First-principles data

Q: What does BLYP give for AlCu2Co2Ti3 in Pmm2?
A: The DOS within ~0.2 eV of E_F is 0.998 states/eV per atom, the spin polarization near E_F is -7.47 % and the largest single-site spin moment (m_max) is 0.427 μB.

Q: What does BLYP give for GaCoGe in P4/nmm (+2.4% biaxial strain parallel to (001))?
A: The DOS within ~0.2 eV of E_F is 0.428 states/eV per atom, the spin polarization near E_F is 8.03 % and the largest single-site spin moment (m_max) is 0.569 μB.

Q: What does DFT-LDA give for PtCoFe in P6_3/mmc (pressure: 4.5 GPa)?
A: The DOS within ~0.2 eV of E_F is 0.588 states/eV per atom, the spin polarization near E_F is -45.10 % and the largest single-site spin moment (m_max) is 2.642 μB.

Task: estimate the r²SCAN result for YIrGe2 in Cmcm.
Answer: DOS within ~0.2 eV of E_F 0.402 states/eV per atom, G_H 36.63 GPa, Hill-averaged Young's modulus 100.1 GPa, Voigt-Reuss-Hill Poisson ratio ν_VRH 0.366, longitudinal acoustic velocity (polycrystalline average) 4.349 km/s and isotropic aggregate V_S 2.001 km/s

Q: What does OFR2 give for BiAlTe in Cmc2_1 (in the unit cell of AlBiSe)?
A: The DOS within ~0.2 eV of E_F is 0.217 states/eV per atom.

Task: estimate the HSE06+D3(BJ) result for TiW2S6 in P-6m2.
Answer: DOS within ~0.2 eV of E_F 0.101 states/eV per atom

Q: What does LDA+SOC give for VSSe in P6_3mc (remark: not the ground state; doubtful)?
A: The DOS within ~0.2 eV of E_F is 0.843 states/eV per atom.

Task: estimate the GGA-PBEsol result for W3CAs in Cmcm.
Answer: DOS within ~0.2 eV of E_F 0.623 states/eV per atom

Task: estimate the r2SCAN+rVV10 result for Pb4HgSTe4 in I4mm.
Answer: DOS within ~0.2 eV of E_F 0.317 states/eV per atom

Q: What does HSE06+D3(BJ) give for BiSnCo in R-3m?
A: The DOS within ~0.2 eV of E_F is 0.449 states/eV per atom.

Task: estimate the r²SCAN result for CuLaSbS in R-3m.
Answer: DOS within ~0.2 eV of E_F 0.419 states/eV per atom

Q: What does GAM give for Ni2IrGe4 in R-3m?
A: The DOS within ~0.2 eV of E_F is 0.352 states/eV per atom.

Task: estimate the r2SCAN-L result for BaYAg4 in F-43m (on the lattice of BaYPt4).
Answer: DOS within ~0.2 eV of E_F 0.784 states/eV per atom

Q: What does HISS give for Ga5ZnRu4 in P4/mmm?
A: The DOS within ~0.2 eV of E_F is 0.234 states/eV per atom.

Q: What does GGA-PBEsol give for AlMoO2 in R-3m (pressure: 4 GPa)?
A: The DOS within ~0.2 eV of E_F is 0.246 states/eV per atom and the average band velocity magnitude at E_F is 6.804 10⁵ m/s.

Task: estimate the rVV10 result for Cu2Te in Cmcm (-1% biaxial strain parallel to (010)).
Answer: DOS within ~0.2 eV of E_F 0.470 states/eV per atom, strain-induced change in total energy 0.343 meV atom⁻¹ and average in-plane stress (tensile positive) -0.237 GPa

Task: estimate the r2SCAN+D3(BJ)-ATM result for Lu2SiSe in R-3m.
Answer: DOS within ~0.2 eV of E_F 0.167 states/eV per atom and average band velocity magnitude at E_F 5.746 10⁵ m/s

Q: What does LDA+SOC give for Pd2PtFeMn2 in P4mm (remark: not the ground state)?
A: The DOS within ~0.2 eV of E_F is 0.780 states/eV per atom, the largest single-site spin moment (m_max) is 3.604 μB and the magnitude of the largest atomic orbital magnetic moment is 0.062 μB.

Task: estimate the r²SCAN result for Ag5Pd4 in C2/m.
Answer: DOS within ~0.2 eV of E_F 0.302 states/eV per atom

Q: What does r2SCAN-L give for PtRh5 in P-62m?
A: The DOS within ~0.2 eV of E_F is 1.942 states/eV per atom.

Task: estimate the BEEF-vdW result for Ga2LaSi2 in P-3m1.
Answer: DOS within ~0.2 eV of E_F 0.402 states/eV per atom

Q: What does DFT-LDA give for CoPd2PtNi4 in P4/mmm?
A: The DOS within ~0.2 eV of E_F is 1.424 states/eV per atom, the spin polarization near E_F is -64.72 %, the largest single-site spin moment (m_max) is 1.869 μB and the m_L (most magnetic element) is 0.096 μB.

Task: estimate the GGA-PBEsol result for TaC in P-62m (in the unit cell of TaN).
Answer: DOS within ~0.2 eV of E_F 0.662 states/eV per atom

Q: What does r²SCAN give for Ni2AgSbTe4 in I-42m?
A: The DOS within ~0.2 eV of E_F is 0.685 states/eV per atom, the G_H is 9.60 GPa, the Hill-averaged Young's modulus is 27.23 GPa, the C11 is 66.30 GPa, the C12 is 49.07 GPa and the C13 is 49.66 GPa.

Q: What does WC give for CdSiSe in P3m1 (pressure: 1 GPa)?
A: The DOS within ~0.2 eV of E_F is 0.341 states/eV per atom and the average band velocity magnitude at E_F is 7.973 10⁵ m/s.

Task: estimate the TM result for Ru3WNbV in P4mm.
Answer: DOS within ~0.2 eV of E_F 0.943 states/eV per atom

Q: What does r2SCAN+SOC give for AlCu2Ti in Fm-3m (in the unit cell of TiIr2Al)?
A: The DOS within ~0.2 eV of E_F is 0.420 states/eV per atom.

Task: estimate the rSCAN result for GeBi2Se2Te2 in R-3m.
Answer: DOS within ~0.2 eV of E_F 0.397 states/eV per atom

Task: estimate the r²SCAN result for TiW2Te6 in P-6m2.
Answer: DOS within ~0.2 eV of E_F 0.164 states/eV per atom

Q: What does optB88-vdW give for CuPdSn2S6 in Cm (remark: doubtful: the run may have ended in a false, metastable or unconverged electronic or spin state)?
A: The DOS within ~0.2 eV of E_F is 0.386 states/eV per atom and the largest single-site spin moment (m_max) is 0.000 μB.

Task: estimate the HSE result for Mg4Pt2GaPb in P-6m2 (on the lattice of Mg4Pt2GaGe).
Answer: DOS within ~0.2 eV of E_F 0.138 states/eV per atom

Q: What does MS-B86bl give for Ir3Ge in Pm-3m (on the lattice of Ni3Ge)?
A: The DOS within ~0.2 eV of E_F is 0.717 states/eV per atom and the average band velocity magnitude at E_F is 3.698 10⁵ m/s.